First-principles data

When neutral v_Si in GeN4SiZn2 in I-42m (40-atom simulation cell) is calculated with HSE06, the mean outward shift of the defect site's first shell of neighbours is 0.467 Å and the largest shift of a host atom is 0.467 Å.

When neutral v_N in C4HgN4S4Zn in P1 (28-atom simulation cell) is calculated with r²SCAN, the mean outward shift of the defect site's first shell of neighbours is -0.783 Å and the largest shift of a host atom is 0.878 Å.

We ran r²SCAN on neutral v_Y (site 2 of 2) in InSn5Y8 in I-4 (28-atom simulation cell) and found that its mean outward shift of the defect site's first shell of neighbours is -0.045 Å and its largest shift of a host atom is 0.409 Å.

When neutral v_In (site 2 of 7) in As3GaIn7P5 in P3m1 (48-atom simulation cell) is calculated with r²SCAN, the mean outward shift of the defect site's first shell of neighbours is -0.344 Å and the largest shift of a host atom is 0.371 Å.

We ran r²SCAN on neutral v_Hf (15-fold site) in Hf5Pt3 in I4/mcm (32-atom simulation cell) and found that its mean outward shift of the defect site's first shell of neighbours is -0.029 Å and its largest shift of a host atom is 0.604 Å.

We ran r²SCAN on neutral In_Pd in CuIn2NiPd in P3m1 (30-atom simulation cell) and found that its mean outward shift of the defect site's first shell of neighbours is 0.084 Å and its largest shift of a host atom is 0.266 Å.

We ran r²SCAN on a neutral Al vacancy (next to 8 Al and 4 V) in NbVAl6 in P4/mmm (32-atom cell) and found that its mean outward shift of the defect site's first shell of neighbours is -0.016 Å and its largest shift of a host atom is 0.078 Å.

We ran r²SCAN on neutral v_Ga in As4Ga2Sr3 in C2/c (36-atom simulation cell) and found that its mean outward shift of the defect site's first shell of neighbours is -0.176 Å and its largest shift of a host atom is 1.029 Å.

We ran r²SCAN on neutral v_Pd (next to 4 Ge, 4 Ni, 4 Pd and 1 Si) in GeNi2Pd2Si in P4mm (24-atom simulation cell) and found that its mean outward shift of the defect site's first shell of neighbours is -0.021 Å and its largest shift of a host atom is 0.037 Å.

We ran r²SCAN on a neutral Zn-on-Ni antisite (site 1 of 2) in TaNi6Zn in P-6m2 (24-atom cell) and found that its mean outward shift of the defect site's first shell of neighbours is 0.020 Å and its largest shift of a host atom is 0.094 Å.

We ran r²SCAN on neutral v_Ge (site 4 of 4) in Ge7Sn in P-4m2 (32-atom simulation cell) and found that its mean outward shift of the defect site's first shell of neighbours is -0.276 Å and its largest shift of a host atom is 0.296 Å.

We ran r²SCAN+D3(BJ) on neutral S_Se (site 5 of 6) in S2Se6Sn3Ta in P3m1 (36-atom simulation cell) and found that its mean outward shift of the defect site's first shell of neighbours is -0.031 Å and its largest shift of a host atom is 0.031 Å.

We ran r²SCAN on a neutral Mo vacancy (site 2 of 2) in Mo2IrRh in Pmm2 (32-atom cell) and found that its mean outward shift of the defect site's first shell of neighbours is -0.032 Å and its largest shift of a host atom is 0.079 Å.

We ran r²SCAN on neutral Sb_In (site 2 of 4) in As2In8P5Sb in Amm2 (32-atom simulation cell) and found that its mean outward shift of the defect site's first shell of neighbours is 0.087 Å and its largest shift of a host atom is 0.146 Å.

We ran r²SCAN on neutral v_Sc in P2Ru2Sc in I4/mmm (25-atom simulation cell) and found that its mean outward shift of the defect site's first shell of neighbours is 0.011 Å and its largest shift of a host atom is 0.071 Å.

We ran r²SCAN on neutral v_Pt (8-fold site) in CaCu5-type Pt5Sr (36-atom simulation cell) and found that its mean outward shift of the defect site's first shell of neighbours is -0.049 Å and its largest shift of a host atom is 0.103 Å.

We ran r²SCAN on neutral v_Zn (site 2 of 3) in Au6MgZn5 in C2/m (24-atom simulation cell) and found that its mean outward shift of the defect site's first shell of neighbours is -0.114 Å and its largest shift of a host atom is 0.208 Å.

When a neutral Ge-on-Si antisite (site 1 of 2) in Sn3Ge3Si in Cm (42-atom cell) is calculated with r²SCAN, the mean outward shift of the defect site's first shell of neighbours is 0.048 Å and the largest shift of a host atom is 0.048 Å.

We ran r²SCAN on a neutral Bi vacancy (site 1 of 3) in ScBi3S6 in P21/m (40-atom cell) and found that its mean outward shift of the defect site's first shell of neighbours is -0.075 Å and its largest shift of a host atom is 1.050 Å.

We ran r²SCAN on a neutral O vacancy (next to 1 Mn and 1 Ta) in Ba4MnTaO8 in Cmmm (28-atom cell) and found that its mean outward shift of the defect site's first shell of neighbours is 0.007 Å and its largest shift of a host atom is 0.173 Å.

We ran r²SCAN on neutral v_N in Al2C2NTi5 in R-3m (40-atom simulation cell) and found that its mean outward shift of the defect site's first shell of neighbours is 0.064 Å and its largest shift of a host atom is 0.067 Å.

When neutral v_Ge in Ba2Bi5Ge in I4mm (32-atom simulation cell) is calculated with r²SCAN, the mean outward shift of the defect site's first shell of neighbours is -0.073 Å.

When neutral v_C (site 3 of 3) in C5Nb2Ti3 in R-3m (40-atom simulation cell) is calculated with r²SCAN, the mean outward shift of the defect site's first shell of neighbours is 0.087 Å and the largest shift of a host atom is 0.087 Å.

When neutral v_H (next to 6 Rb) in H4KRb3 in Pm-3m (32-atom simulation cell) is calculated with r²SCAN, the mean outward shift of the defect site's first shell of neighbours is 0.092 Å and the largest shift of a host atom is 0.092 Å.